DFT results

| Crystal | Case | Functional | Remark | Result |
|---|---|---|---|---|
| amorphous indium gallium oxide with an atomic In:Ga ratio of 1:5 | Ga atom (bonded to 5 O; 3.94 Å from the defect) at interstitial H (charge -1; as H on metal; nearest metals Ga at 1.7 Å, Ga at 1.8 Å, Ga at 2.3 Å, Ga at 2.8 Å and In at 3.3 Å) | r²SCAN | not checked against measurements; a learned potential made the glass; usually not the lowest form at this charge; without the cell's charged background, about 0.2 eV higher per unit of positive charge; with the core hole its sign may differ | initial-state Ga 1s core-level binding energy shift relative to the Ga average in the defect-free film 0.15 eV; initial-state Ga 1s core-level binding energy shift relative to the same atom in the defect-free structure -0.32 eV |
| a-InGaZnO4 model prepared by cooling at 3 K/ps | Ga atom (bonded to 4 O; 3.74 Å from the defect) at an O vacancy holding one H (charge +1; as H on metal; the missing O was bonded to 3 In; nearest metals In at 2.1 Å, In at 2.1 Å, In at 2.2 Å, Zn at 2.9 Å and Ga at 3.4 Å) | r²SCAN | not checked against measurements; a learned potential made the glass; without the cell's charged background, about 0.2 eV higher per unit of positive charge; with the core hole its sign may differ | initial-state Ga 1s core-level binding energy shift relative to the Ga average in the defect-free film 0.65 eV; initial-state Ga 1s core-level binding energy shift relative to the same atom in the defect-free structure 0.08 eV |
| amorphous gallium zinc oxide with an atomic Ga:Zn ratio of 5:1 | Ga atom (bonded to 4 O; 3.34 Å from the defect) at an O vacancy (charge +2; the missing O was bonded to 2 Ga and 2 Zn; nearest metals Ga at 2.2 Å, Ga at 2.4 Å, Zn at 2.5 Å, Zn at 2.7 Å and Ga at 3.0 Å) | r²SCAN | not checked against measurements; a learned potential made the glass; includes a lasting rearrangement of the glass; without the cell's charged background, about 0.2 eV higher per unit of positive charge; with the core hole its sign may differ | initial-state Ga 1s core-level binding energy shift relative to the Ga average in the defect-free film 0.64 eV; initial-state Ga 1s core-level binding energy shift relative to the same atom in the defect-free structure 0.33 eV |
| amorphous indium gallium oxide with an atomic In:Ga ratio of 3:1 | Ga atom (bonded to 4 O; 3.47 Å from the defect) at interstitial H (charge -1; as a hydroxyl; nearest metals In at 2.6 Å, In at 2.6 Å, In at 2.7 Å, Ga at 2.8 Å and Ga at 2.9 Å) | r²SCAN | not checked against measurements; a learned potential made the glass; it may ionize in a larger cell; metals trap two of the electrons, and in HSE06 such forms are almost never as stable as charge +1; without the cell's charged background, about 0.2 eV higher per unit of positive charge; with the core hole its sign may differ | initial-state Ga 1s core-level binding energy shift relative to the Ga average in the defect-free film 0.30 eV; initial-state Ga 1s core-level binding energy shift relative to the same atom in the defect-free structure 0.07 eV |
| Ga2O3 with an amorphous structure | Ga atom (bonded to 5 O; 3.57 Å from the defect) at interstitial H (charge -1; as H on metal; nearest metals Ga at 1.6 Å, Ga at 1.9 Å, Ga at 2.8 Å, Ga at 2.9 Å and Ga at 2.9 Å) | r²SCAN | not checked against measurements; a learned potential made the glass; usually not the lowest form at this charge; without the cell's charged background, about 0.2 eV higher per unit of positive charge; with the core hole its sign may differ | initial-state Ga 1s core-level binding energy shift relative to the Ga average in the defect-free film -0.34 eV; initial-state Ga 1s core-level binding energy shift relative to the same atom in the defect-free structure -0.23 eV |
| amorphous In-Ga-Zn-O (In:Ga:Zn = 1:3:6) | Ga atom (bonded to 4 O; 3.07 Å from the defect) at an O vacancy (charge +2; the missing O was bonded to 1 In, 2 Ga and 1 Zn; nearest metals Zn at 2.3 Å, In at 2.6 Å, Ga at 2.8 Å, Ga at 2.9 Å and Ga at 3.1 Å) | r²SCAN | not checked against measurements; a learned potential made the glass; without the cell's charged background, about 0.2 eV higher per unit of positive charge; with the core hole its sign may differ | initial-state Ga 1s core-level binding energy shift relative to the Ga average in the defect-free film 0.03 eV; initial-state Ga 1s core-level binding energy shift relative to the same atom in the defect-free structure -0.17 eV |
| amorphous In-Ga-Zn-O (In:Ga:Zn = 2:1:1) | Ga atom (bonded to 4 O; 2.71 Å from the defect) at interstitial H (charge +1; as a hydroxyl; nearest metals Zn at 2.4 Å, In at 2.6 Å, Zn at 2.6 Å, Ga at 2.7 Å and In at 2.8 Å) | r²SCAN | not checked against measurements; a learned potential made the glass; includes a lasting rearrangement of the glass; without the cell's charged background, about 0.2 eV higher per unit of positive charge; with the core hole its sign may differ | initial-state Ga 1s core-level binding energy shift relative to the Ga average in the defect-free film -0.38 eV; initial-state Ga 1s core-level binding energy shift relative to the same atom in the defect-free structure -0.16 eV |
| amorphous In-Ga-Zn-O (In:Ga:Zn = 1:3:2) | Ga atom (bonded to 4 O; 3.44 Å from the defect) at an O vacancy holding one H (charge -1; as H on metal; the missing O was bonded to 1 In, 1 Ga and 1 Zn; nearest metals Zn at 1.8 Å, In at 2.3 Å, Ga at 2.8 Å, Zn at 3.2 Å and Ga at 3.5 Å) | r²SCAN | not checked against measurements; a learned potential made the glass; metals trap two of the electrons, and in HSE06 such forms are almost never as stable as charge +1; includes a lasting rearrangement of the glass; without the cell's charged background, about 0.2 eV higher per unit of positive charge; with the core hole its sign may differ | initial-state Ga 1s core-level binding energy shift relative to the Ga average in the defect-free film 0.55 eV; initial-state Ga 1s core-level binding energy shift relative to the same atom in the defect-free structure 0.21 eV |
| amorphous In-Ga-Zn-O (In:Ga:Zn = 1:1:4) | Ga atom (bonded to 4 O; 3.14 Å from the defect) at an O vacancy holding one H (charge -1; as H on metal; the missing O was bonded to 2 Ga and 1 Zn; nearest metals Ga at 1.8 Å, Zn at 1.9 Å, Ga at 2.7 Å, Ga at 3.1 Å and Ga at 3.4 Å) | r²SCAN | not checked against measurements; a learned potential made the glass; it may ionize in a larger cell; metals trap two of the electrons, and in HSE06 such forms are almost never as stable as charge +1; without the cell's charged background, about 0.2 eV higher per unit of positive charge; with the core hole its sign may differ | initial-state Ga 1s core-level binding energy shift relative to the Ga average in the defect-free film -0.12 eV; initial-state Ga 1s core-level binding energy shift relative to the same atom in the defect-free structure 0.07 eV |
| amorphous In-Ga-Zn-O (In:Ga:Zn = 5:1:3) | Ga atom (neighbours O at 1.83, 1.83, 1.84 and 1.86 Å; nearest metal Zn at 3.20 Å), defect-free quenched configuration #2 | r²SCAN | not checked against measurements; a learned potential made the glass | initial-state Ga 1s core-level binding energy shift relative to the Ga average in the defect-free film -0.54 eV |
| amorphous In-Ga-Zn-O (In:Ga:Zn = 2:1:2) | Ga atom (bonded to 5 O; 3.69 Å from the defect) at interstitial H (charge -1; as H on metal; nearest metals Zn at 1.5 Å, Zn at 1.9 Å, Zn at 2.3 Å, In at 2.7 Å and Zn at 3.3 Å) | r²SCAN | not checked against measurements; a learned potential made the glass; usually not the lowest form at this charge; includes a lasting rearrangement of the glass; without the cell's charged background, about 0.2 eV higher per unit of positive charge; with the core hole its sign may differ | initial-state Ga 1s core-level binding energy shift relative to the Ga average in the defect-free film 0.30 eV; initial-state Ga 1s core-level binding energy shift relative to the same atom in the defect-free structure 0.31 eV |
| amorphous gallium zinc oxide with an atomic Ga:Zn ratio of 1:1 | Ga atom (with a share of the trapped electrons; neighbours O at 1.88, 1.91 and 2.00 Å; nearest metal Zn at 2.38 Å; 1.34 Å from the defect) at an O vacancy holding one H (charge -1; as H on metal; the missing O was bonded to 2 Ga and 2 Zn; nearest metals Ga at 1.3 Å, Zn at 1.8 Å, Zn at 2.1 Å, Zn at 3.2 Å and Zn at 3.4 Å) | r²SCAN | not checked against measurements; a learned potential made the glass; metals trap two of the electrons, and in HSE06 such forms are almost never as stable as charge +1; without the cell's charged background, about 0.2 eV higher per unit of positive charge; with the core hole its sign may differ | initial-state Ga 1s core-level binding energy shift relative to the Ga average in the defect-free film -0.50 eV; initial-state Ga 1s core-level binding energy shift relative to the same atom in the defect-free structure -0.30 eV |
| amorphous In-Ga-Zn oxide (In:Ga:Zn = 1:4:1) | Ga atom (bonded to 5 O; to 4 O without the defect; 3.70 Å from the defect) at an O vacancy (charge +2; the missing O was bonded to 1 In and 2 Ga; nearest metals Ga at 1.7 Å, Ga at 2.1 Å, In at 2.8 Å, Zn at 3.0 Å and Ga at 3.4 Å) | r²SCAN | not checked against measurements; a learned potential made the glass; without the cell's charged background, about 0.2 eV higher per unit of positive charge; with the core hole its sign may differ | initial-state Ga 1s core-level binding energy shift relative to the Ga average in the defect-free film 0.72 eV; initial-state Ga 1s core-level binding energy shift relative to the same atom in the defect-free structure 0.01 eV |
| amorphous In-Ga-Zn-O (In:Ga:Zn = 3:1:2) | Ga atom (bonded to 4 O; to 5 O without the defect; 2.33 Å from the defect) at an O vacancy holding one H (charge +1; as H on metal; the missing O was bonded to 2 In, 1 Ga and 1 Zn; nearest metals Zn at 2.0 Å, In at 2.1 Å, Ga at 2.3 Å, In at 2.5 Å and Zn at 3.2 Å) | r²SCAN | not checked against measurements; a learned potential made the glass; without the cell's charged background, about 0.2 eV higher per unit of positive charge; with the core hole its sign may differ | initial-state Ga 1s core-level binding energy shift relative to the Ga average in the defect-free film 0.11 eV; initial-state Ga 1s core-level binding energy shift relative to the same atom in the defect-free structure 0.40 eV |
| amorphous In-Ga-Zn oxide (In:Ga:Zn = 1:2:1) | Ga atom (bonded to 4 O; to 5 O without the defect; 2.09 Å from the defect) at an O vacancy (charge 0; the missing O was bonded to 1 In, 2 Ga and 1 Zn; nearest metals Ga at 1.6 Å, In at 1.7 Å, Ga at 2.1 Å, Zn at 2.5 Å and Zn at 3.6 Å) | r²SCAN | not checked against measurements; a learned potential made the glass; with the core hole its sign may differ | initial-state Ga 1s core-level binding energy shift relative to the Ga average in the defect-free film 0.26 eV; initial-state Ga 1s core-level binding energy shift relative to the same atom in the defect-free structure 0.35 eV |
| amorphous indium gallium oxide with an atomic In:Ga ratio of 1:2 | Ga atom (with a share of the trapped electrons; neighbours O at 1.89, 1.92 and 1.94 Å; nearest metal Ga at 2.72 Å; 1.59 Å from the defect) at an O vacancy (charge 0; the missing O was bonded to 1 In and 2 Ga; nearest metals Ga at 1.6 Å, Ga at 1.7 Å, In at 2.2 Å, In at 3.3 Å and Ga at 3.5 Å) | r²SCAN | not checked against measurements; a learned potential made the glass; with the core hole its sign may differ | initial-state Ga 1s core-level binding energy shift relative to the Ga average in the defect-free film -0.13 eV; initial-state Ga 1s core-level binding energy shift relative to the same atom in the defect-free structure 0.01 eV |